Calculated properties

HfO2 (Pca21), Sc on Hf's site, charge 0, spin 1/2, about C1 symmetry, nucleus: Hf with 7 O at 2.03 to 2.25 Å, 2.25 Å from the atom with the most spin / PBEsol on HSE06 geometries (remark: a lower, rearranged state exists; the electron may be partly the host's own) / Voronoi spin population of the atom -0.009 electrons
Si, Te_Si-Oᵢ, charge +1, spin 1/2, about Cs symmetry, nucleus: Si with 3 Si at 2.33 to 2.34 Å and 1 Te at 2.58 Å, 4.44 Å from the atom with the most spin / PBEsol on HSE06 geometries (remark: probably depends on the cell's size) / Voronoi spin population of the atom 0.053 electrons
rutile (TiO₂), W_Ti, charge 0, spin 1, about Cs symmetry, nucleus: W with 6 O at 1.87 to 1.99 Å, part of the defect, 3.61 Å from the atom with the most spin / DFT-HSE06 / Voronoi spin population of the atom 0.670 electrons / s-orbital spin population in the atom's PAW sphere 0.056 electrons / p-projected spin magnetization within the atom's PAW sphere 0.002 electrons / atomic d spin population ρ_d (PAW sphere) 0.662 electrons / f-orbital spin population in the atom's PAW sphere 0.001 electrons
hexagonal La₂O₃, Ni_La, charge -2, spin 1/2, about C1 symmetry, nucleus: La with 7 O at 2.37 to 2.75 Å, 4.63 Å from the atom with the most spin / PBEsol on HSE06 geometries / Voronoi spin population of the atom 0.006 electrons
Hf1 O4 Si1 (I4₁/amd), Ti_Hf-V_O, charge -1, spin 1/2, about Cs symmetry, nucleus: Hf with 7 O at 2.09 to 2.27 Å, 3.63 Å from the atom with the most spin / PBEsol on HSE06 geometries / Voronoi spin population of the atom -0.002 electrons
α-Al₂O₃ (R3̄c), Rhᵢ, charge 0, spin 1/2, about C1 symmetry, nucleus: Rh with 5 O at 2.03 to 2.41 Å and 1 Al at 2.16 Å, part of the defect and with the most spin / DD-PBE0 on HSE06 geometries / Voronoi spin population of the atom 0.825 electrons
N2 O1 Si2 (Cmc2₁), C_N-C_N, charge -1, spin 1/2, about C1 symmetry, nucleus: Si with 1 O at 1.64 Å, 2 N at 1.74 to 1.75 Å and 1 C at 1.76 Å, 4.47 Å from the atom with the most spin / PBEsol on HSE06 geometries / Voronoi spin population of the atom 0.021 electrons
bixbyite Y₂O₃, Al_Y, charge +1, spin 1/2, on the Y site with 6 O at a mean 2.28 Å, about C1 symmetry, nucleus: Y with 6 O at 2.23 to 2.40 Å, 2.34 Å from the atom with the most spin / r2SCAN on HSE06 geometries / Voronoi spin population of the atom -0.007 electrons
Ga1 P1, N_P-O_P, charge 0, spin 1/2, about Cs symmetry, nucleus: P with 4 Ga at 2.35 to 2.43 Å, 2.43 Å from the atom with the most spin, mean of 2 alike / DFT-HSE06 / Voronoi spin population of the atom 0.070 electrons / s-orbital spin population in the atom's PAW sphere 0.007 electrons / p-projected spin magnetization within the atom's PAW sphere 0.030 electrons / atomic d spin population ρ_d (PAW sphere) 0.003 electrons
4H-SiC (P6₃mc), Siᵢ, 4H polytype, charge +1, spin 1/2, about C1 symmetry, nucleus: C with 4 Si at 1.87 to 1.90 Å, 6.64 Å from the atom with the most spin / DD-PBE0 on HSE06 geometries (remark: this charge is never the stable one; probably depends on the cell's size; sensitive to the k-mesh) / Voronoi spin population of the atom 0.013 electrons
Ge, S_Ge-Oᵢ, at the measured lattice, charge +1, spin 1/2, about C1 symmetry, nucleus: Ge with 4 Ge at 2.44 to 2.45 Å, 6.11 Å from the atom with the most spin / DFT-HSE06 / Voronoi spin population of the atom 0.021 electrons / s-orbital spin population in the atom's PAW sphere 0.004 electrons / p-projected spin magnetization within the atom's PAW sphere 0.008 electrons
C (Fd3̄m), substitutional vanadium, charge 0, spin 1/2, about D2d symmetry, nucleus: C with 4 C at 1.54 to 1.56 Å, 2.97 Å from the atom with the most spin, mean of 4 alike / r2SCAN on HSE06 geometries / Voronoi spin population of the atom -0.001 electrons
beta-Si₃N₄, Ge_Si-Mg_Si, charge -1, spin 1/2, about Cs symmetry, nucleus: Si with 4 N at 1.72 to 1.73 Å, 1.73 Å from the atom with the most spin / PBEsol on HSE06 geometries / Voronoi spin population of the atom 0.006 electrons
As1 Ga1, Ga_As-Ga_As, charge +1, spin 1/2, about Cs symmetry, nucleus: Ga with 2 As at 2.42 Å and 2 Ga at 2.43 to 2.63 Å, 2.63 Å from the atom with the most spin / PBEsol on HSE06 geometries (remark: the ground state is unsure) / Voronoi spin population of the atom 0.004 electrons
ordered Hf₀.₅Zr₀.₅O₂ (Pc), Si_Hf-Ta_Hf, polar orthorhombic phase, Hf and Zr in alternate (001) planes, charge 0, spin 1/2, about C1 symmetry, nucleus: Ta with 7 O at 1.95 to 2.39 Å, part of the defect and with the most spin / r2SCAN on HSE06 geometries (remark: this charge is never the stable one) / Voronoi spin population of the atom 0.623 electrons
monoclinic ZrO₂, Mn_Zr, charge 0, spin 3/2, about C1 symmetry, nucleus: Zr with 7 O at 2.06 to 2.28 Å, 3.3 Å from the atom with the most spin / DFT-HSE06 / Voronoi spin population of the atom 0.005 electrons / s-orbital spin population in the atom's PAW sphere 0.002 electrons / atomic d spin population ρ_d (PAW sphere) 0.003 electrons
tetragonal SrTiO₃, Re_Ti, charge 0, spin 3/2, about C4h symmetry, nucleus: Ti with 6 O at 1.93 to 1.96 Å, 3.92 Å from the atom with the most spin, mean of 6 alike / PBEsol on HSE06 geometries (remark: some of the distortion may be the host's own) / Voronoi spin population of the atom 0.076 electrons
zincblende Si₀.₅Ge₀.₅, Hg_Si, an ordered alloy, charge -1, spin 1/2, about Cs symmetry, nucleus: Ge with 3 Si at 2.36 to 2.39 Å and 1 Hg at 2.51 Å, 4.1 Å from the atom with the most spin, mean of 2 alike / DFT-HSE06 (remark: sensitive to the k-mesh) / Voronoi spin population of the atom 0.038 electrons / s-orbital spin population in the atom's PAW sphere 0.002 electrons / p-projected spin magnetization within the atom's PAW sphere 0.020 electrons / atomic d spin population ρ_d (PAW sphere) 0.002 electrons
Al1 N1, O_N-Si_Al, charge -1, spin 1/2, about Cs symmetry, nucleus: Si with 3 N at 1.83 to 1.96 Å, part of the defect and with the most spin / DD-PBE0 on HSE06 geometries / Voronoi spin population of the atom 0.263 electrons
bixbyite In₂O₃ (Ia3̄), Al_In-Mo_In, charge +1, spin 1, on the In site with 6 O at a mean 2.18 Å and the In site with 6 O at a mean 2.19 Å, about C1 symmetry, nucleus: Mo with 6 O at 2.01 to 2.17 Å, part of the defect and with the most spin / DFT-HSE06 / Voronoi spin population of the atom 1.635 electrons / s-orbital spin population in the atom's PAW sphere 0.007 electrons / p-projected spin magnetization within the atom's PAW sphere -0.001 electrons / atomic d spin population ρ_d (PAW sphere) 1.487 electrons / f-orbital spin population in the atom's PAW sphere 0.001 electrons
ZrSiO4 (I41/amd), F on O's site next to a vacancy of O, charge -2, spin 1/2, about Cs symmetry, nucleus: Si with 2 O at 1.73 Å and 1 Zr at 2.52 Å, 2.52 Å from the atom with the most spin / DD-PBE0 on HSE06 geometries / Voronoi spin population of the atom 0.176 electrons
quartz (SiO₂) (P3₂21), Te_O, charge +1, spin 1/2, about C1 symmetry, nucleus: Si with 3 O at 1.59 to 1.60 Å and 1 Te at 2.47 Å, 2.47 Å from the atom with the most spin, mean of 2 alike / r2SCAN on HSE06 geometries / Voronoi spin population of the atom 0.000 electrons
In1 P1, P_In-V_In, charge 0, spin 1/2, about Cs symmetry, nucleus: In with 4 P at 2.55 to 2.58 Å, 2.55 Å from the atom with the most spin, mean of 2 alike / r2SCAN on HSE06 geometries (remark: a lower, rearranged state exists) / Voronoi spin population of the atom 0.003 electrons